DFT results

## gaseous MnCp(CO)2(NH3), name: amminedicarbonyl(cyclopentadienyl)manganese
ωB97X-D3(BJ) results
shortest centre–ligand Mn–C bond distance: 1.785 Å
center-to-ligand d_max(Mn–C): 2.169 Å
r(Mn-N): 2.095 Å
C–Mn–C angle: 93 deg
θ(C-Mn-Cp): 123 deg
∠C–Mn–N: 94 deg

## Mg-doped antipolar orthorhombic Pbca ZrO2 with 6.25% Mg on the cation sites and 3.12% charge-compensating O vacancies on the O sites, epitaxial constraint: polar phase (111), biaxial strain -2%, orientation of lowest energy for this phase, 1 SQS, Zr30Mg2O62
r2SCAN+rVV10 results
remark: not checked against measurements
shortest axis of the pseudocubic unit cell: 5.025 Å
intermediate axis length of the pseudocubic unit cell: 5.086 Å
largest pseudocubic lattice parameter: 5.191 Å